Computed values

T-CuLa$_{2}$O$_{4}$ (space group I4/mmm) | r2SCAN+rVV10 | formation energy from the elements -2.92 eV per atom
monoclinic NbCu$_{2}$PN$_{4}$ (space group Pc) | r2SCAN+rVV10 | formation energy from the elements -0.47 eV per atom
rhombohedral AlCrB$_{2}$O$_{6}$ (space group R$\bar{3}$) | PBE | formation energy from the elements -2.42 eV per atom
Li2FeAlO4 (space group C2221) | r2SCAN+U | formation energy from the elements -2.45 eV per atom
LaIr5B4 (space group P2/m) | PBE | formation energy from the elements -0.35 eV per atom
orthorhombic BeB$_{2}$O$_{4}$ (space group Pna2$_{1}$) | HSE06 | formation energy from the elements -2.59 eV per atom
cubic ordered Cs$_{0.75}$K$_{0.25}$Br (space group I$\bar{4}$3m) | r2SCAN | formation energy from the elements -1.98 eV per atom
orthorhombic NaP (space group P2$_{1}$2$_{1}$2$_{1}$) | HSE06 | formation energy from the elements -0.44 eV per atom
RbNaZrF6 (space group Immm) | r2SCAN | formation energy from the elements -3.64 eV per atom
monoclinic NiCoO$_{5}$P (space group C2/c) | r2SCAN | formation energy from the elements -1.75 eV per atom
triclinic TaTe$_{2}$Br$_{6}$ (space group P$\bar{1}$) | r2SCAN | formation energy from the elements -0.76 eV per atom
ThMnH3 (space group P4/mmm) | r2SCAN | formation energy from the elements -0.18 eV per atom
monoclinic Fe$_{2}$Co$_{2}$Mg$_{3}$O$_{8}$ (space group C2/m) | r2SCAN+U | formation energy from the elements -2.05 eV per atom
orthorhombic Si$_{2}$SbH$_{7}$ (space group Pmn2$_{1}$) | r2SCAN+D4 | formation energy from the elements 0.07 eV per atom
tetragonal CoRbF$_{5}$ (space group P4/m) | r2SCAN+U | formation energy from the elements -2.19 eV per atom
tetragonal RbOH (space group P4mm) | r2SCAN | formation energy from the elements -1.36 eV per atom [experiment: RbOH (P21/m): formation enthalpy -101.3 kcal/mol (298 K)]
hexagonal Rh$_{7}$Ge (space group P$\bar{6}$m2) | r2SCAN | formation energy from the elements -0.10 eV per atom
monoclinic Sn$_{2}$Cu$_{5}$S$_{7}$ (space group C2) | PBE | formation energy from the elements -0.35 eV per atom
rhombohedral ordered Cd$_{0.2}$Zn$_{0.8}$Te (space group R3m) | r2SCAN | formation energy from the elements -0.56 eV per atom
KVCl3 (space group P63/mmc) | r2SCAN | formation energy from the elements -1.95 eV per atom [experiment: KVCl3 (phase not stated): formation enthalpy -2.039 eV/atom]
rhombohedral CdNaCl$_{3}$ (space group R$\bar{3}$m) | HSE06+D3 | formation energy from the elements -1.54 eV per atom
Ti5Nb2In2B10 (space group P3m1), no spin | PBE | formation energy from the elements -0.84 eV per atom
tetragonal BeC$_{2}$N$_{4}$H$_{2}$ (space group I$\bar{4}$) | PBE | formation energy from the elements -0.21 eV per atom
rhombohedral La$_{3}$K$_{3}$Te$_{2}$S$_{4}$ (space group R$\bar{3}$m) | r2SCAN | formation energy from the elements -2.02 eV per atom